{"compound": "Cl4 Cu1 Ni1", "space_group": "Cmmm", "method": "LAK", "net magnetization [μB per atom]": 0.3}